Computed values

Calculations on ordered Ga0.5Al0.5As0.5Sb0.5 (No. 25) with DFT-PBEsol yield a volume of 25.7 Å³ per atom.